With HSE06 on r2SCAN geometries, we obtain for an O atom (bonded to 1 In and 3 Ga; 3.83 Å from the defect) at interstitial H (charge -1; as H on metal; nearest metals Zn at 1.6 Å, Ga at 1.7 Å, Zn at 3.0 Å, Zn at 3.2 Å and Ga at 3.3 Å) in InGaZnO₄ with an amorphous structure (remark: such values missed their lab check; a learned potential made the glass; usually not the lowest form at this charge) a ¹⁷O C_Q of 1.98 MHz.